First-principles data

## Hf3ZrS8 in R-3m, sheet, 2 layers
rMGGAC results
ionization potential: 7.0 eV

## In$_4$GaNAs$_4$ in #82
r²SCAN results
length of lattice vector a: 9.126 angstrom
c: 5.810 angstrom
mass density: 5.784 g cm⁻³
mean nearest-neighbor separation: 2.322 angstrom
separation of the closest pair of atoms: 2.198 angstrom